First-principles data

BaBrO₂(ClO₂) in Cm, NM calculation; DFT-r2SCAN; theoretical bandgap: 2.65 eV
TlGaTe₂ in I4/mcm; r²SCAN, of the electrons alone; optical birefringence: 0.162; RI: 3.427